Within DFT-r2SCAN, defect complex V_O + 2 F near the heterointerface of an amorphous Al2O3 film on amorphous InGaZnO4 (within non-crystalline InGaZnO4, 0.7 Å from interface no. 2) (remark: one site in one model; a lower structure may be missing; not checked against measurements) is found to have a binding energy (positive if bound) relative to 2 separate atoms of interstitial F 6.3 Å into the amorphous InGaZnO4 (Fermi level at the VBM of amorphous InGaZnO4) of 1.81 eV and a binding energy (positive if bound) relative to 2 separate atoms of interstitial F 6.3 Å into the amorphous InGaZnO4 (Fermi level at mid-gap of amorphous InGaZnO4) of 2.54 eV.
Si2Cl6 adsorbed on H-terminated Si(100)-(2×1), one H per surface dimer atom (surface cell area 1.18 nm²) was studied in transition-state theory on ωB97M-V//r²SCAN+rVV10 (remark: not checked against measurements), where its log10 of the rate constant of molecular desorption in s⁻¹ (150 °C) equals 10.8, its log10 of the rate constant of molecular desorption in s⁻¹ (250 °C) equals 12.1 and its log10 of the rate constant of molecular desorption in s⁻¹ (350 °C) equals 12.9.
the gas-phase dissociative ionization e⁻ + Ru(CO)2(N2) → Ru(CO)(N2) + CO⁺ + 2 e⁻ was studied in CCSD(T)//ωB97X-D3(BJ) (remark: not checked against measurements), where its thermochemical threshold energy at 0 K equals 15.92 eV.
Within HSE06 ΔSCF on r²SCAN+rVV10 geometries, a C atom (in a molecule with no bond to the surface; bonded to H, 2 C and Hf; one of 10 alike) of intact adsorbed HfCp2Me2 on amorphous SiO2 surface at a coverage of 4.1 OH per nm² (coverage 0.69 × 10¹⁴ cm⁻²) (remark: its lab check passed, but had no case like this; one small patch, and a learned potential made the glass; the surface is metastable, as it has a lower form) is found to have a core-level C 1s binding energy (from the vacuum level of the adsorbate-free surface, calibrated to one measured line) of 289.86 eV.
Within rev-vdW-DF2, the reaction CH3C(O)NCH* → CH3C(O)NC* + H* on Ir(111) (remark: not checked against measurements) is found to have a reaction energy (each species adsorbed separately) of -0.26 eV.
Within dielectric-dependent range-separated hybrid r²SCAN, the adsorbed Cl atom on suspended single-layer penta-PdSe2 is found to have a most stable charge with Fermi level in mid gap of 0.00 e, a highest stable charge of 1 e and a lowest stable charge of -1 e.
An O atom (bonded to 4 In at 2.06 to 2.28 Å) in amorphous In-Zn-O with In:Zn = 1:1 (defect-free, melt-quenched sample 2) was studied in LAK on r²SCAN geometries (remark: such values missed their lab check; a learned potential made the glass), where its quadrupole coupling C_Q of ¹⁷O equals 1.41 MHz.
Within B2GP-PLYP-D3(BJ)//ωB97X-D3(BJ), the gas-phase ion-pair formation e⁻ + TeH(iPr) → TeH⁻ + iPr⁺ + e⁻ (remark: not checked against measurements) is found to have a thermochemical threshold energy at 0 K of 7.42 eV.